Simulation summary

transition state of the gas-phase protolysis Ni(Me-amd)2 + HI → Ni(Me-amd)I + HMe-amd, singlet path, step 2 of 2; HMe-amd: N,N'-dimethylacetamidine, Me-amd: N,N'-dimethylacetamidinate by ωB97X-D3(BJ) (remark: spin-contaminated) -> r(Ni–N) of the scissile bond 1.98 Å, Mayer bond order for the nickel–nitrogen bond that undergoes cleavage in the reaction 0.69, r(H–I) of the scissile bond 2.59 Å, Mayer bond order for the hydrogen–iodine bond that undergoes cleavage in the reaction 0.15, Ni–I distance (bond formed in the reaction) 2.74 Å, Ni-I MBO (bond formed on reaction) 0.45